Computed values

crystal, space group, system, theory, 900 K Seebeck coefficient when doped to 1e+18 carriers per cubic centimeter [μV K⁻¹], 900 K Seebeck coefficient when doped to 1e+19 carriers per cubic centimeter [μV K⁻¹], 900 K Seebeck coefficient when doped to 1e+20 carriers per cubic centimeter [μV K⁻¹], 900 K Seebeck coefficient when doped to 1e+21 carriers per cubic centimeter [μV K⁻¹]
Cu3Pt9B5, P-62m, conduction electrons, HSE06 with spin–orbit coupling, -23, -22, -22, -20